{"formula": "bare NiSi(010) slab cut from the Pnma cell with b as its shortest edge", "case": "tricarbonyl(2,3-dimethylbutadiene)ruthenium adsorbed, 1.13 nm² cell, gas at 10 Pa", "xc": "transition-state theory on rev-vdW-DF2//r2SCAN+rVV10", "remark": "not checked against measurements; a lower, reacted state exists; includes a rearrangement of the surface; the slab has a lower form", "log10 of the equilibrium site occupancy (fraction of sites) by the intact molecule at 250 °C, neglecting reactions": -0.9}
{"formula": "OH/H-terminated Si(100)-(2×1) (one of each per dimer, all OH on the same side of the dimer row)", "case": "reaction Si-H* + MoCl5 → Si-Cl* + MoHCl4 at a full inhibitor layer of (dimethylamino)trimethylsilane (bound by SiMe3(NMe2) + H* → SiC3H9* + C2H7N; 3.4 per nm²), 1.18 nm² cell, gas at 10 Pa", "xc": "transition-state theory on HSE06-D3(BJ)//r2SCAN+rVV10", "remark": "not checked against measurements; from a constrained structure, not a true saddle; with estimated vibrations", "log10 of the reactive uptake coefficient at 400 °C": -26.3}
{"formula": "HfO2 (amorphous, bare surface)", "case": "tricarbonyl(2,3-dimethylbutadiene)ruthenium adsorbed, 1.19 nm² cell, gas at 10 Pa", "xc": "transition-state theory on HSE06-D3(BJ)//r2SCAN+rVV10", "remark": "not checked against measurements; one patch of a glass that a learned potential made", "log10 of the equilibrium site occupancy (fraction of sites) by the intact molecule at 250 °C, neglecting reactions": -2.5}
{"formula": "clean W(110)", "case": "reaction Al(iBu)3 → Al(iBu)2* + iBu* (Al(iBu)3 = triisobutylaluminium) at a full inhibitor layer of aniline (bound by aniline → C6H6N* + ½ H2; 2.7 per nm²), less one molecule per cell,, 1.48 nm² cell, gas at 10 Pa", "xc": "transition-state theory on optB88-vdW//r2SCAN+rVV10", "remark": "not checked against measurements; from a constrained structure, not a true saddle; with estimated vibrations", "Arrhenius parameter Ea for the rate constant from the adsorbed state at 250 °C [eV]": 0.72, "log10 of the surface reaction rate constant relative to the adsorbed state, k in s⁻¹, T = 250 °C": 4.8, "log10(k_−1/s⁻¹) for the reverse step at 250 °C": 5.8, "log10(r_fwd / s⁻¹) per site at 250 °C, reverse reaction neglected": 4.1}
{"formula": "clean Cu(111)", "case": "reaction TiI4 → TiI3* + I* at a full inhibitor layer of butanethiol (bound by BuSH → C4H9S* + ½ H2; 6.1 per nm²), 1.48 nm² cell", "xc": "optB88-vdW//r2SCAN+rVV10", "remark": "not checked against measurements; a surface atom is drawn up, over an unknown barrier; from a constrained structure, not a true saddle; its electronic state is in doubt", "ΔETS (vs. separated reactants) [eV]": 2.02, "activation energy from the adsorbed state [eV]": 2.77, "ΔETS = ETS(with inhibitor) − ETS(without inhibitor), best site on each surface [eV]": 4.06}
{"formula": "dried amorphous SiO2, with strained, exposed Si and 1.4 free OH per nm²", "case": "reaction [C2H6N]* + Ru(tmm)(CO)3 → [C2H6N]Ru(tmm)(CO)2* + CO (Ru(tmm)(CO)3 = tricarbonyl(trimethylenemethane)ruthenium) at a full inhibitor layer of (dimethylamino)trimethylsilane (bound by SiMe3(NMe2) → SiC3H9* + C2H6N*; 0.7 per nm²), 1.45 nm² cell", "xc": "rev-vdW-DF2//r2SCAN+rVV10", "remark": "not checked against measurements; an unconfirmed saddle; one patch of a glass that a learned potential made; the slab has a lower form", "ΔETS (vs. separated reactants) [eV]": 1.56, "activation energy from the adsorbed state [eV]": 2.15}
{"formula": "distorted bare cubic TaN(100) surface", "case": "reaction [C2H5O]* + HfCl4 → Cl* + [C2H5O]HfCl3 at a full inhibitor layer of ethanol (bound by EtOH → C2H5O* + ½ H2; 7.8 per nm²), 1.54 nm² cell", "xc": "r2SCAN+rVV10", "remark": "not checked against measurements; a structure isn't fully relaxed; from a constrained structure, not a true saddle; its electronic state is in doubt; the ideal slab's distortion is peculiar to this cell", "ΔETS (vs. separated reactants) [eV]": 4.33, "activation energy from the adsorbed state [eV]": 4.70}
{"formula": "amorphous WO3 with 4.1 OH per nm² (a model of tungsten's native oxide)", "case": "H2O adsorbed on a full inhibitor layer of butylphosphonic acid (bound by BuPO3H2 + OH* → PC4H10O3* + H2O; 1.4 per nm²), 1.46 nm² cell", "xc": "r2SCAN+rVV10", "remark": "one patch of a glass that a learned potential made", "change in surface dipole moment per simulation cell upon adsorption (positive when its positive end faces outward) [e Å]": -0.12, "zero-point energy (ZPE) contribution to the adsorption energy [eV]": 0.10, "harmonic ΔS of adsorption at 250 °C and 1 bar [J/(mol K)]": -152}
{"formula": "clean Ta(110)", "case": "MoCl5 adsorbed on a full inhibitor layer of aniline (bound by aniline → C6H6N* + ½ H2; 2.4 per nm²), 1.23 nm² cell, gas at 10 Pa", "xc": "transition-state theory on rev-vdW-DF2//r2SCAN+rVV10", "remark": "not checked against measurements; the adsorbed precursor is ionized, so this holds only at about one per cell; with estimated vibrations", "log10 of the equilibrium site occupancy (fraction of sites) by the intact molecule at 400 °C, neglecting reactions": 0.0}
{"formula": "bare Ru(0001)", "case": "reaction Ru(tmm)(CO)3 → C7H5O3Ru* + H* (by C-H scission; Ru(tmm)(CO)3 = tricarbonyl(trimethylenemethane)ruthenium) at a full inhibitor layer of imidazole (bound by imidazole → C3H3N2* + ½ H2; 4.4 per nm²), 1.57 nm² cell", "xc": "optB88-vdW//r2SCAN+rVV10", "remark": "not checked against measurements; the inhibitors move aside, over an unknown barrier; the top may be a constrained point on the way into the layer", "ΔETS (vs. separated reactants) [eV]": 0.42, "ΔETS = ETS(with inhibitor) − ETS(without inhibitor), best site on each surface [eV]": 3.14}
{"formula": "bare TiN(100)", "case": "reaction [C6H5N]H* + TiBr4 → [C6H5N]TiBr3* + HBr at a full inhibitor layer of aniline (bound by aniline → C6H6N* + ½ H2; 4.5 per nm²), less one molecule per cell,, 1.78 nm² cell, gas at 10 Pa", "xc": "transition-state theory on rev-vdW-DF2//r2SCAN+rVV10", "remark": "not checked against measurements; from a constrained structure, not a true saddle; the top may be a constrained point on the way into the layer; with estimated vibrations", "Arrhenius parameter Ea for the rate constant from the adsorbed state at 400 °C [eV]": 0.72, "log10 of the surface reaction rate constant relative to the adsorbed state, k in s⁻¹, T = 400 °C": 6.8, "log10 of the reactive uptake coefficient at 400 °C": -7.0}
{"formula": "bare Mo(110)", "case": "MoO2Cl2 adsorbed on a full inhibitor layer of pyridine (bound by pyridine → C5H4N* + ½ H2; 4.6 per nm²), 1.54 nm² cell, gas at 10 Pa", "xc": "transition-state theory on rev-vdW-DF2//r2SCAN+rVV10", "remark": "not checked against measurements; it binds more strongly between the inhibitors; the adsorbed precursor is ionized, so this holds only at about one per cell; with estimated vibrations", "log10 of the equilibrium site occupancy (fraction of sites) by the intact molecule at 400 °C, neglecting reactions": -5.6}
{"formula": "bare NiAl(110)", "case": "reaction MoO2Cl2 → MoOCl2* + O* at a full inhibitor layer of butanethiol (bound by BuSH → C4H9S* + ½ H2; 6.5 per nm²), 0.92 nm² cell, gas at 10 Pa", "xc": "transition-state theory on rev-vdW-DF2//r2SCAN+rVV10", "remark": "not checked against measurements; from a constrained structure, not a true saddle; includes a rearrangement of the surface; the inhibitors move aside, over an unknown barrier; the top may be a constrained point on the way into the layer; with estimated vibrations", "log10 of the surface reaction rate constant relative to the adsorbed state, k in s⁻¹, T = 400 °C": -2.3}
{"formula": "amorphous MoO3 slab with a surface OH density of 4.1 per nm², modeling the native oxide on molybdenum", "case": "reaction C4H9S* + H2O → BuSH + OH* at a full inhibitor layer of butanethiol (bound by BuSH + OH* → C4H9S* + H2O; 4.1 per nm²), 1.46 nm² cell, gas at 10 Pa", "xc": "transition-state theory on rev-vdW-DF2//r2SCAN+rVV10", "remark": "r2SCAN+rVV10 missed its lab check on layers' densities and losses; an upper limit; from a constrained structure, not a true saddle; one patch of a glass that a learned potential made; with estimated vibrations", "Arrhenius parameter Ea for the rate constant from the adsorbed state at 250 °C [eV]": 1.37, "log10 of the surface reaction rate constant relative to the adsorbed state, k in s⁻¹, T = 250 °C": 1.3, "log10 of the reactive uptake coefficient at 250 °C": -11.3}
{"formula": "amorphous Al2O3 surface bearing 7.2 OH groups per nm²", "case": "reaction [C6H5FN]* + MoCl5 → Cl* + [C6H5FN]MoCl4 at a full inhibitor layer of FC6H4NH2 (bound by FC6H4NH2 + OH* → C6H5NF* + H2O; 3.6 per nm²), 1.11 nm² cell", "xc": "rev-vdW-DF2//r2SCAN+rVV10", "remark": "not checked against measurements; from a constrained structure, not a true saddle; one patch of a glass that a learned potential made; the adsorbed precursor is ionized, so this holds only at about one per cell; the constraint may raise the top; the slab has a lower form", "activation energy from the adsorbed state [eV]": 1.42}
{"formula": "bare (001) face of TiSi2 in the C54 structure (Strukturbericht notation)", "case": "reaction C5H4N* + H2 → pyridine + H* at a full inhibitor layer of pyridine (bound by pyridine → C5H4N* + H*; 3.8 per nm²), 1.57 nm² cell", "xc": "optB88-vdW//r2SCAN+rVV10", "remark": "r2SCAN+rVV10 missed its lab check on layers' densities and losses; the slab has a lower form", "energy of the separated products relative to the separated reactants, with surface annealing [eV]": 1.49}